transition-state theory on RPBE with r2SCAN+rVV10's prefactor predicts that a lone Ag adatom on 3% biaxially compressed W(110) (remark: not checked against measurements) has a hop frequency per pathway in the easiest direction at 25 °C of 1.6e+09 s⁻¹, a hop frequency per pathway in the easiest direction at 100 °C of 5.5e+09 s⁻¹ and a hop frequency per pathway in the easiest direction at 250 °C of 2.2e+10 s⁻¹.
transition-state theory on RPBE predicts that a single Mn adatom on the Fe(100) surface (remark: the same calculation in r2SCAN+rVV10 missed its lab check on barriers; functionals disagree on its spin) has a hop frequency per pathway in the easiest direction at 25 °C of 1.1e+10 s⁻¹ and a hop frequency per pathway in the easiest direction at 100 °C of 3e+10 s⁻¹.
transition-state theory on r2SCAN+rVV10 gives one Al adatom on monolayer WSe2 stretched biaxially by 1.5% (remark: this method missed its lab check on barriers; may depend on the cell and k-mesh) a hop frequency per pathway in the easiest direction at 25 °C of 1.6e+09 s⁻¹, a hop frequency per pathway in the easiest direction at 100 °C of 9.7e+09 s⁻¹, a hop frequency per pathway in the easiest direction at 250 °C of 7.4e+10 s⁻¹ and a hop frequency per pathway in the easiest direction at 400 °C of 2.3e+11 s⁻¹.
transition-state theory on r2SCAN+rVV10 gives a single Zn adatom on the Al(110) surface (remark: this method missed its lab check on barriers) a hop frequency per pathway in the easiest direction at 25 °C of 530000 s⁻¹, a hop frequency per pathway in the easiest direction at 100 °C of 1.2e+07 s⁻¹, a hop frequency per pathway in the easiest direction at 250 °C of 4.5e+08 s⁻¹ and a hop frequency per pathway in the easiest direction at 400 °C of 3.3e+09 s⁻¹.
transition-state theory on r2SCAN+rVV10 with RPBE's prefactor predicts that a single Sb adatom on Ni(111) (remark: this method missed its lab check on barriers) has a hop frequency per pathway in the easiest direction at 25 °C of 4.7e+10 s⁻¹.
transition-state theory on r2SCAN+rVV10 predicts that a single F adatom on the Pt(100) surface (remark: this method missed its lab check on barriers; a lower route may have been missed) has a hop frequency per pathway in the easiest direction at 25 °C of 2.8e+08 s⁻¹, a hop frequency per pathway in the easiest direction at 100 °C of 2.4e+09 s⁻¹, a hop frequency per pathway in the easiest direction at 250 °C of 2.6e+10 s⁻¹ and a hop frequency per pathway in the easiest direction at 400 °C of 9.9e+10 s⁻¹.
transition-state theory on RPBE with PBEsol's prefactor gives a single Ni adatom on Rh(111) under 3% of biaxial tension (remark: not checked against measurements) a hop frequency per pathway in the easiest direction at 25 °C of 2.3e+09 s⁻¹, a hop frequency per pathway in the easiest direction at 100 °C of 1e+10 s⁻¹, a hop frequency per pathway in the easiest direction at 250 °C of 5.4e+10 s⁻¹ and a hop frequency per pathway in the easiest direction at 400 °C of 1.4e+11 s⁻¹.
transition-state theory on r2SCAN+rVV10 gives a single Os adatom on the Au(111) surface (remark: this method missed its lab check on barriers) a hop frequency per pathway in the easiest direction at 25 °C of 1.3e+10 s⁻¹ and a hop frequency per pathway in the easiest direction at 100 °C of 3.6e+10 s⁻¹.
transition-state theory on PBEsol with r2SCAN+rVV10's prefactor predicts that a single W adatom on the Ta(110) surface whose outermost layer is one-quarter Pb (remark: not checked against measurements; the adatom is metastable, as it's lower once it enters or rearranges the surface; the added element's arrangement is assumed) has a hop frequency per pathway in the easiest direction at 25 °C of 1.4e-15 s⁻¹, a hop frequency per pathway in the easiest direction at 100 °C of 4.3e-10 s⁻¹, a hop frequency per pathway in the easiest direction at 250 °C of 0.00075 s⁻¹ and a hop frequency per pathway in the easiest direction at 400 °C of 2.2 s⁻¹.
transition-state theory on RPBE with r2SCAN+rVV10's prefactor gives one Na atom adsorbed on O-covered TiN(111) (1 ML O at the positions of the next N plane) (remark: the same calculation in r2SCAN+rVV10 missed its lab check on barriers; an idealized termination) a hop frequency per pathway in the easiest direction at 25 °C of 3.2e+10 s⁻¹ and a hop frequency per pathway in the easiest direction at 100 °C of 8.3e+10 s⁻¹.
transition-state theory on HSE06//r2SCAN+rVV10 with r2SCAN+rVV10's prefactor gives an isolated Ag atom adsorbed on the basal plane of single-layer 1T-HfSe2 (remark: the same calculation in r2SCAN+rVV10 missed its lab check on barriers; the program warned about an electronic state; may depend on the cell and k-mesh) a hop frequency per pathway in the easiest direction at 25 °C of 1e+09 s⁻¹, a hop frequency per pathway in the easiest direction at 100 °C of 4.6e+09 s⁻¹, a hop frequency per pathway in the easiest direction at 250 °C of 2.5e+10 s⁻¹ and a hop frequency per pathway in the easiest direction at 400 °C of 6.3e+10 s⁻¹.
transition-state theory on PBEsol gives a single In adatom on the Pd(111) surface (remark: the same calculation in r2SCAN+rVV10 missed its lab check on barriers) a hop frequency per pathway in the easiest direction at 25 °C of 2.6e+10 s⁻¹ and a hop frequency per pathway in the easiest direction at 100 °C of 5.8e+10 s⁻¹.